Simulation summary

DFT-r2SCAN gives the 99Ru Mössbauer spectrum of Ca2RhRuO6 (P21/c) a Ru IS vs. Ru metal of -0.07 mm/s, a Mössbauer quadrupole coupling of ruthenium of -0.16 mm/s, an electric field gradient (EFG) Vzz at ruthenium nuclei of -2.10 ×10²¹ V/m² and a quadrupole asymmetry parameter for ruthenium of 0.42.
DFT-r2SCAN gives Al3Cu2Hf2NiSc (Amm2, No. 38) a mean atoms-in-molecules (AIM) basin volume for Sc of 11.1 Å3, a mean atoms-in-molecules (AIM) basin volume for Hf of 15.1 Å3, a mean atoms-in-molecules (AIM) basin volume for Ni of 24.8 Å3, a mean atoms-in-molecules (AIM) basin volume for Cu of 22.7 Å3 and a mean atoms-in-molecules (AIM) basin volume for Al of 10.7 Å3.